First-principles data

When a B dopant on a N site (BN) in Hf2InN in R-3m (1/7 substitution) is calculated with SCAN+rVV10 (remark: doubtful: it includes the strain energy of another functional's geometry), the ΔE_sub is 1.76 eV.
We ran MACE-MPA-0 (machine-learned potential) on a Zn dopant on an Al site (ZnAl) (next to 4 Al, 2 Ir and 6 Pt) in Al3IrPt2 in Fmmm (1/12 substitution) and found that its ΔE_sub is 0.67 eV.